formula  case  functional  remark  a$_{iso}$(⁷³Ge) [MHz]  anisotropic ⁷³Ge hyperfine coupling constant b (A∥ = a + 2b) [MHz]
alpha-quartz GeO$_{2}$  Ge vacancy, charge -3, spin 1/2, about C1 symmetry, nucleus: Ge with 4 O at 1.73 to 1.74 Å, 4.46 Å from the atom with the most spin  PBEsol on HSE06 geometries  this charge is never the stable one; another electronic state than HSE06's; the isotropic part lacks core polarization  0.63  -0.14
Ge-I  substitutional N, at the measured lattice, charge 0, spin 1/2, about C3v symmetry, nucleus: Ge with 4 Ge at 2.44 to 2.49 Å, 2.49 Å from the atom with the most spin, mean of 6 alike  DD-PBE0 on HSE06 geometries  probably depends on the cell's size; sensitive to the k-mesh; rough, as it's sensitive to the k-mesh; the isotropic part lacks core polarization  -8.16  -0.57
zincblende SiGe  Si vacancy, an ordered alloy, charge -1, spin 3/2, about Td symmetry, nucleus: Ge with 3 Si at 2.42 Å, with the most spin, mean of 4 alike  HSE06  the isotropic part lacks core polarization  -75.4  -5.33